Calculated properties

compound; functional; remark; result
Fd-3m C(100) on C2/c SrSiO3(11-1); r2SCAN+rVV10; -; "work of separation 0.754 J/m²; shortest distance across 1.22 Å; interface dipole 0.189 eV"
SrCl2 (111) covered by TbZn (111); r2SCAN+rVV10; this method failed a lab check: work of separation; work of separation 0.787 J/m²
CdCN2 (01-12) covered by AgCl (100); r2SCAN+rVV10; -; "work of separation 0.598 J/m²; shortest distance across 2.33 Å; interface dipole 0.285 eV"
GaN/In0.3125Al0.1875Ga0.5N heterostructure, strained to GaN (10−10); HSE06 + SOC; this method failed a lab check: barrier for holes; hole barrier from the first layer into the second -0.193 eV
β-Al0.25In0.25Ga1.5O3/β-Al0.75Ga1.25O3 on β-Ga2O3(001); a dielectric-dependent hybrid + SOC; this method failed a lab check: barrier for holes; hole barrier from the first layer into the second 0.0360 eV
Pm-3m Ni3Si(100) on I41/amd ThCl4(101); r2SCAN+rVV10; -; "shortest distance across 2.24 Å; interface dipole 0.170 eV"
Cu (100) covered by Ag3Sn (100), coincidence cell 4; r2SCAN+rVV10; -; "work of separation 2.47 J/m²; shortest distance across 2.63 Å; contact potential -0.0920 eV"
ZrTe (10-11) covered by Pd2Ge (10-10); r2SCAN+rVV10; -; "shortest distance across 2.65 Å; contact potential 1.43 eV"